First-principles data

* CH2CCHCHCHCHCC on Al/Cu-terminated θ-CuAl2(101): RPBE//rev-vdW-DF2 (remark: the same calculation in rev-vdW-DF2 missed its lab check) formation energy with CH4(g) and H2(g) as reference states 12.99 eV
* Ti(N(CH3)2)3Cp adsorbed on Si-terminated C54-TiSi2(111) precovered with 3.3 N(CH3)2 per nm², 1.82 nm² cell: optB88-vdW//rev-vdW-DF2 (remark: the same calculation in rev-vdW-DF2 missed its lab check on clean surfaces) formation energy relative to gas-phase Ti(N(CH3)2)3Cp -0.96 eV
* Al(C2H5)3Cl on Al-terminated D0₂₃-ZrAl3(110): RPBE//rev-vdW-DF2 (remark: the same calculation in rev-vdW-DF2 missed its lab check) formation energy referenced to solid Al and gas-phase CH4, HCl and H2 3.47 eV
* atomic H on H-precovered Ru(0001) (11.8 H/nm²), 1.02 nm² cell: RPBE//rev-vdW-DF2 (remark: the same calculation in rev-vdW-DF2 missed its lab check on clean surfaces) energy of formation from H2(g) -0.36 eV, change in adsorbate binding energy from the clean surface (positive = weakened, negative = strengthened) 0.11 eV
* c-[C(CH2CH3)CH2CH2CHCH] adsorbed on Ni2Al3(10-11) with Al termination: rev-vdW-DF2 (remark: this method missed its lab check) formation energy with CH4(g) and H2(g) as reference states 4.65 eV
* interstitial hydrogen in amorphous indium silicon oxide (In:Si = 14:1), mean over sites, Fermi level at the conduction band minimum, against ½H2: HSE06 (relaxed in HSE06) (remark: a learned potential made the glass; not checked against measurements; some of its traps are shallow in r2SCAN, and may ionise in a larger cell) energy required to form the defect in charge state -1 1.13 eV
* substitutional nitrogen (N_O) near the interface in an amorphous HfO2-on-In3GaZn2O8 stack, both layers amorphous, 0.5 Å into the amorphous In3GaZn2O8 from interface 1, at a site bonded to 1 Ga + 1 Hf + 1 Zn, Fermi level at the VBM of amorphous In3GaZn2O8, against N2 molecules and O2 molecules: HISS (remark: one site in one model; includes a wider rearrangement of the stack; not converged with the cell's size; its depth differs with its charge; not checked against measurements) formation energy of the +4 charge state -2.57 eV
* substitutional yttrium (Y_Hf) near the interface in an amorphous HfO2-on-InGaZn4O7 stack, both layers amorphous, 0.7 Å into the amorphous HfO2 from interface 1, at a site bonded to 5 O, Fermi level at the VBM of amorphous InGaZn4O7, against hcp Y and hcp Hf: r2SCAN (remark: one site in one model; not checked against measurements) formation energy of the +1 charge state 1.30 eV, formation energy of the 0 charge state 1.91 eV, formation energy of the -1 charge state 2.70 eV
* V_N defect in the interface region of Si2N2O on Si(001), 1.4 Å into the amorphous Si2N2O from interface 1, at a site bonded to 3 Si, Fermi level at the VBM of Si, against N2 molecules: r2SCAN (remark: one site in one model; not checked against measurements) formation energy of the +1 charge state 2.22 eV, formation energy of the 0 charge state 3.57 eV
* C interstitial near the interface of SiO2 on the (0001) and (000-1) faces of 4H-SiC, model 3, 4.9 Å into the amorphous SiO2 from interface 1, the Si face, (0001), of 4H-SiC against SiO2, bonded to 1 O + 1 Si at charge +2, bonded to 1 O + 2 Si at charge -1, Fermi level at the VBM of 4H-SiC, against graphite: r2SCAN (remark: one site in one model; includes a wider rearrangement of the stack; not checked against measurements) formation energy of the 0 charge state 4.78 eV, formation energy of the -1 charge state 6.95 eV
* interstitial-type O defect near the boundary of non-crystalline ZrO2 on non-crystalline Al2O3, 5.1 Å into the amorphous Al2O3 from interface 2, bonded to 2 O at charge +2, bonded to 3 Al at charge -2, Fermi level at the VBM of amorphous ZrO2, against O2 molecules: HISS (remark: one site in one model; its depth differs with its charge; not checked against measurements) formation energy of the +2 charge state -2.06 eV, formation energy of the +1 charge state -0.41 eV
* HCOO on Mo(110) in the presence of preadsorbed EtCp (2.3 ligands/nm²), 1.75 nm² cell: RPBE//rev-vdW-DF2 (remark: the same calculation in rev-vdW-DF2 missed its lab check on clean surfaces) formation energy E_f with respect to gaseous H2O, CH4 and H2 1.46 eV
* Ge vacancy near the HfO2/Ge(001) interface, 1.8 Å into the Ge from interface 1, the upper (001) face of Ge against HfO2, at a site bonded to 4 Ge, Fermi level at the VBM of Ge, against Ge: HISS (remark: one site in one model; the defect moves or rebonds away from this site; includes a wider rearrangement of the stack; not checked against measurements) formation energy of the +4 charge state -2.99 eV, formation energy of the +3 charge state -2.95 eV, formation energy of the +2 charge state -2.68 eV
* interstitial-type O defect near the boundary of non-crystalline Al2O3 on non-crystalline In3GaZn2O8, 3.6 Å into the amorphous Al2O3 from interface 1, bonded to 1 Al + 1 In + 1 O at charge +1, bonded to 3 Al at charge -2, Fermi level at the VBM of amorphous In3GaZn2O8, against O2 molecules: HSE06 (remark: one site in one model; not converged with the cell's size; not checked against measurements) formation energy of the -1 charge state 3.26 eV
* V_In near the Al2O3/In0.5Ga0.5As(110) interface, 2.6 Å into the In0.5Ga0.5As from interface 2, the lower (110) face of In0.5Ga0.5As against Al2O3, at a site bonded to 4 As, Fermi level at the VBM of In0.5Ga0.5As, against tetragonal In: HSE06 (remark: one site in one model; includes a wider rearrangement of the stack; the defect moves or rebonds away from this site; a charge may be bound only by the small cell; an unsure charge correction; a hybrid's energy for a metal is a doubtful reference; not checked against measurements) formation energy of the -3 charge state 2.76 eV
* OC(O)CFO on Ir(100): optB88-vdW//rev-vdW-DF2 (remark: the same calculation in rev-vdW-DF2 missed its lab check) ΔE_form (ref. H2O(g), CH4(g), HF(g), H2(g)) 3.52 eV
* interstitial-type O defect near the boundary of non-crystalline SiO2 on non-crystalline InGaZnO4, 1.2 Å into the amorphous InGaZnO4 from interface 1, bonded to 1 In + 1 O at charge +2, bonded to 2 Ga + 1 In at charge -2, Fermi level at the VBM of amorphous InGaZnO4, against O2 molecules: HSE06 (remark: one site in one model; includes a wider rearrangement of the stack; not converged with the cell's size; not checked against measurements) formation energy of the +2 charge state -1.09 eV
* CH3C(CH2)(CH3)NH2 on Pt(111): r2SCAN+rVV10//rev-vdW-DF2 (remark: the same calculation in rev-vdW-DF2 missed its lab check) formation energy E_f with respect to gaseous CH4, NH3 and H2 1.48 eV
* hafnium on the silicon site near the HfO2/silicon(001) interface, 0.4 Å into the amorphous HfO2 from interface 2, the lower (001) face of Si against HfO2, at a site bonded to 2 O + 2 Si, Fermi level at the VBM of Si, against hcp Hf and Si: HSE06 (remark: one site in one model; includes a wider rearrangement of the stack; a hybrid's energy for a metal is a doubtful reference; not checked against measurements) formation energy of the +1 charge state -0.77 eV, formation energy of the 0 charge state -0.37 eV, formation energy of the -1 charge state 1.33 eV
* AlH(CH3) adsorbed on Al-terminated γ-TiAl(110) precovered with 17.5 Al per nm², 1.37 nm² cell: r2SCAN+rVV10//rev-vdW-DF2 (remark: the same calculation in rev-vdW-DF2 missed its lab check on clean surfaces; the slab's lower magnetic state isn't used) reaction energy for formation from Al(s) and CH4(g) 0.15 eV, change in adsorbate binding energy from the clean surface (positive = weakened, negative = strengthened) 0.52 eV
* H_i defect in amorphous In-Sn-Zn oxide, cation ratio In:Sn:Zn = 3:1:2, mean over sites, Fermi level at the conduction band minimum, against ½H2: DD-PBE0 (remark: a learned potential made the glass; not checked against measurements) energy required to form the defect in charge state +1 -0.79 eV, formation energy in charge state -1 (hydride configurations only for charge -1) 1.04 eV
* F_O in amorphous In-Ga-Zn-O (In:Ga:Zn = 1:1:2), at an O site originally bonded to Ga at 1.82 Å, Zn at 1.96 Å, Zn at 1.97 Å, Fermi level at the conduction band minimum, against ½F2 and ½O2: HISS (remark: a learned potential made the glass; not checked against measurements; one site in one model; includes a lasting rearrangement of the glass) energy required to form the defect in charge state -1 1.08 eV
* CH3N(CH)CH3 on the Al/Ru-terminated (110) surface of RuAl: rev-vdW-DF2 (remark: this method missed its lab check) formation energy E_f with respect to gaseous CH4, NH3 and H2 2.23 eV
* SiH2Cl adsorbed on a Co/Si-terminated CoSi(100) slab already carrying 3.2 Me-amd per nm², 1.56 nm² cell, Me-amd: N,N'-dimethylacetamidinate: RPBE//rev-vdW-DF2 (remark: the same calculation in rev-vdW-DF2 missed its lab check on clean surfaces; the layer has a lower arrangement that the search missed) formation energy E_f with respect to gaseous SiH4, HCl and H2 -0.15 eV
* oxygen vacancy in amorphous indium–gallium–magnesium oxide (In:Ga:Mg atomic ratio 1:1:1), mean over sites, Fermi level at the conduction band minimum, against ½O2: r2SCAN (remark: a learned potential made the glass; not checked against measurements) energy required to form the defect in charge state +2 4.14 eV
* N on O's site in amorphous InGaZnO4, at an O site originally bonded to Ga at 1.92 Å, Zn at 2.00 Å, Ga at 2.11 Å, In at 2.25 Å, Fermi level at the conduction band minimum, against ½N2 and ½O2: HSE06 (remark: a learned potential made the glass; not checked against measurements, and a related check on crystals missed; one site in one model; includes a lasting rearrangement of the glass) energy required to form the defect in charge state -1 3.58 eV
* O vacancy near the interface of Hf0.5Zr0.5O2 on SiO2 on Si(001), 2.1 Å into the amorphous SiO2 from interface 2, the first interface of SiO2 with Hf0.5Zr0.5O2, at a site bonded to 2 Si, Fermi level at the VBM of Si, against O2 molecules: r2SCAN (remark: one site in one model; not checked against measurements) formation energy of the 0 charge state 5.28 eV
* atomic H adsorbed on Si-terminated tetragonal WSi2(112) precovered with 4.0 N(CH3)2 per nm², 1.24 nm² cell: RPBE//rev-vdW-DF2 (remark: the same calculation in rev-vdW-DF2 missed its lab check on clean surfaces) energy of formation from H2(g) -0.37 eV, change in adsorbate binding energy from the clean surface (positive = weakened, negative = strengthened) 0.15 eV
* V_O near the SiO2/GaN(1-100) interface, 5.4 Å into the amorphous SiO2 from interface 1, at a site bonded to 2 Si, Fermi level at the VBM of GaN, against O2 molecules: r2SCAN (remark: one site in one model; not checked against measurements) formation energy of the +2 charge state 4.52 eV, formation energy of the +1 charge state 5.44 eV, formation energy of the 0 charge state 5.13 eV
* interstitial O near the SiO2/Si(001) interface, 0.1 Å into the amorphous SiO2 from interface 1, bonded to 2 Si at charge 0, Fermi level at the VBM of Si, against O2 molecules: HISS (remark: one site in one model; not checked against measurements) formation energy of the 0 charge state -4.64 eV
* N_O defect in a-Ga-Zn-O (Ga/Zn = 1/2), at an O site originally bonded to Ga at 1.85 Å, Zn at 2.01 Å, Zn at 2.01 Å, Zn at 2.10 Å, Fermi level at the conduction band minimum, against ½N2 and ½O2: HSE06 (remark: a learned potential made the glass; not checked against measurements, and a related check on crystals missed; one site in one model; may include the glass's own relaxation) energy required to form the defect in charge state +1 6.34 eV, energy required to form the defect in charge state -1 3.14 eV
* CHC(O)CHC(O)O on Rh(100): optB88-vdW//rev-vdW-DF2 (remark: the same calculation in rev-vdW-DF2 missed its lab check) formation energy E_f with respect to gaseous CH4, H2O and H2 4.54 eV